LAK predicts that EuSe2 (I4/mcm) has a spin magnetic moment of Eu of 6.87 μB.
r2SCAN+D4 predicts that europium hexaboride (EuB₆) (Pm3̄m, cubic) has a spin magnetic moment of Eu of 6.72 μB.
BLYP gives europium manganite (EuMnO₃) (Pnma, orthorhombic) a spin magnetic moment of Eu of 6.26 μB and a spin magnetic moment of Mn of 2.83 μB.
r2SCANh gives EuWO4 (I41/a) a spin magnetic moment of Eu of 6.76 μB and a spin magnetic moment of W of 0.03 μB.
HSEsol gives europium(II,III) sulfide (Eu₃S₄) (I4̄3d, cubic) a spin magnetic moment of Eu of 6.37 μB.
vdW-DF2 predicts that KEuPSe₄ (P2₁/m, monoclinic) has a spin magnetic moment of Eu of 6.77 μB.
GGA-PBEsol predicts that fluorite europium(II) fluoride has a spin magnetic moment of Eu of 6.71 μB.
HSEsol gives KEuSiS₄ (P2₁, monoclinic) a spin magnetic moment of Eu of 6.13 μB.
r2SCAN+rVV10 predicts that EuO (Fm-3m) has a spin magnetic moment of Eu of 6.63 μB. In experiments on it, the ordered moment is 6.9 μB (rock salt, for Eu).
r2SCAN+D4 gives LiEuPSe₄ (Ama2, orthorhombic) a spin magnetic moment of Eu of 6.84 μB.
HSEsol gives BaEu₂ZnO₅ (Pnma, orthorhombic) a spin magnetic moment of Eu of 5.89 μB.